Calculated properties

## bare TiN(100) versus amorphous SiO2 with 4.1 OH per nm², initial uptake of MoCl5 after the inhibitor acetylacetone (enol) (100 Pa; a full layer wherever it stays), precursor at 10 Pa
transition-state theory on optB88-vdW//r2SCAN+rVV10 (no better than guessing on published processes) results
remark: r2SCAN+rVV10 missed its lab check on sticking probabilities; first steps on ideal surfaces, not a film's selectivity; one patch of a glass that a learned potential made; the slab has a lower form; this approach missed its lab check on selectivity; uptake on SiO2 may be too low; uptake on TiN(100) may be too high
log10 of the uptake rate on TiN(100) over that on SiO2 (250 °C): 0.0